ZrPd2Si2 (I4/mmm), neutral Si vacancy, 25-atom cell, from the pure elements / HSE06 (remark: doubtful: it includes the strain energy of another functional's geometry) / formation energy: 2.31 eV
Ti2Ir2NiCuAl2 (P-4m2), neutral iridium antisite on the titanium site, 32-atom cell, from the pure elements / r²SCAN / formation energy: 1.85 eV
Ti10PtSb5 (I422), neutral titanium vacancy (15-fold site), 32-atom cell, from the pure elements / MACE-MPA-0 (machine-learned potential) / formation energy: 1.52 eV
WAl3 (Pmm2), neutral tungsten vacancy, 32-atom cell, W-rich / r2SCAN+SOC (remark: doubtful: it includes the strain energy of another functional's geometry) / formation energy: 1.32 eV
TaNb7N4 (P3m1), neutral Nb-on-Ta antisite, 48-atom cell, from the pure elements / r²SCAN / formation energy: -0.03 eV
Sc8C2O (C2/m), neutral native carbon interstitial, 33-atom cell, from the pure elements / PET-OMAD-S (machine-learned potential) / formation energy: -1.71 eV
MgTiPt6 (P4/mmm), neutral titanium vacancy, 32-atom cell, from the pure elements / r2SCAN+SOC (remark: doubtful: it includes the strain energy of another functional's geometry) / formation energy: 4.73 eV
In3GaAl2P6 (Pm), neutral gallium antisite on the aluminum site (site 1 of 2), 24-atom cell, from the pure elements / PBEsol / formation energy: 0.37 eV
Cd2Zn3Te5 (R3m), neutral cadmium antisite on the tellurium site (site 3 of 5), 40-atom cell, from the pure elements / OFR2 (remark: doubtful: it includes the strain energy of another functional's geometry) / formation energy: 2.99 eV
V2CoGa (P4/mmm), neutral gallium vacancy, 32-atom cell, from the pure elements / r²SCAN / formation energy: 3.25 eV
In7GaPAs7 (P1), neutral As vacancy (site 2 of 7), 32-atom cell, from the pure elements / r²SCAN / formation energy: 2.81 eV
Ni6In2N (P4/mmm), neutral N interstitial, 36-atom cell, from the pure elements / PBEsol / formation energy: 2.46 eV
ScOsGe (P-62m), neutral osmium antisite on the germanium site (next to 6 Os and 3 Sc), 27-atom cell, from the pure elements / HSE06 (remark: doubtful: it includes the strain energy of another functional's geometry) / formation energy: 3.41 eV
CdZn3S3Se (Pma2), neutral Se vacancy, 32-atom cell, from the pure elements / PBEsol / formation energy: 2.94 eV
Pb2AlTaO6 (R-3), neutral tantalum antisite on the lead site, 40-atom cell, from the pure elements / LDA (remark: doubtful: it includes the strain energy of another functional's geometry) / formation energy: 2.98 eV
Mg3RhZn8 (Cm), neutral zinc vacancy (site 1 of 4), 36-atom cell, from the pure elements / PBEsol / formation energy: 0.35 eV
Ni3CuS8 (R-3), neutral sulfur vacancy (next to 3 Ni and 1 S), 24-atom cell, from the pure elements / MACE-MPA-0 (machine-learned potential) / formation energy: 0.59 eV
La3AgAl3Ge2 (P31m), neutral Ge-on-Al antisite, 27-atom cell, from the pure elements / MACE-MPA-0 (machine-learned potential) / formation energy: -0.03 eV
In7P3As4 (Imm2), neutral phosphorus antisite on the arsenic site (site 2 of 2), 28-atom cell, from the pure elements / PBEsol / formation energy: -0.02 eV
Sc6WSb2 (P31m), neutral scandium vacancy (11-fold site), 27-atom cell, from the pure elements / r²SCAN / formation energy: 2.62 eV
W2Ir9Ni (P4/mmm), neutral tungsten vacancy, 48-atom cell, from the pure elements / PBEsol / formation energy: 3.38 eV
PdCu4Sb (F-43m), neutral interstitial nitrogen, 24-atom cell, from the pure elements / r2SCAN+SOC / formation energy: 1.89 eV
Nb6PtGe (Pm-3), neutral platinum vacancy, 32-atom cell, from the pure elements / optB88-vdW (remark: doubtful: it includes the strain energy of another functional's geometry) / formation energy: 4.16 eV
Zr10Ga3Sb3 (P-62m), neutral zirconium vacancy (8-fold site), 32-atom cell, from the pure elements / BLYP (remark: doubtful: it includes the strain energy of another functional's geometry) / formation energy: 1.03 eV
CuTiGe (P6_3mc), neutral copper vacancy, 36-atom cell, from the pure elements / HSE06 (remark: doubtful: it includes the strain energy of another functional's geometry) / formation energy: 0.29 eV
CsSrF3 (P4/mbm), neutral F vacancy (4-fold site), 40-atom cell, from the pure elements / SevenNet-0 (machine-learned potential) / formation energy: 4.07 eV
W2Ru3Ir3 (P-6m2), neutral iridium vacancy, 24-atom cell, from the pure elements / HSE06 (remark: doubtful: it includes the strain energy of another functional's geometry) / formation energy: 4.32 eV
Mg4LaZn (Pmma), neutral magnesium vacancy (next to 2 La, 8 Mg and 2 Zn), 24-atom cell, from the pure elements / r²SCAN / formation energy: 1.28 eV
InGaP2 (P3m1), neutral indium vacancy, 36-atom cell, from the pure elements / PBEsol (remark: doubtful) / formation energy: 3.46 eV
Pd4PtNiGe3 (P1), neutral platinum antisite on the germanium site (site 3 of 3), 27-atom cell, from the pure elements / PBEsol / formation energy: 3.09 eV
In3Ga4AlSb8 (Pm), neutral native indium interstitial, 32-atom cell, from the pure elements / r2SCAN+SOC (remark: doubtful: it includes the strain energy of another functional's geometry) / formation energy: 2.47 eV
LaZn5Ga7 (C2), neutral Ga vacancy (next to 5 Ga, 2 La and 5 Zn), 26-atom cell, from the pure elements / PBEsol (remark: doubtful) / formation energy: 0.07 eV